Calculated properties

r2SCAN meta-GGA gives NiTh₄N₄(110) [I4/mmm] (NSP calculation) an E_vac − EF of 2.36 eV.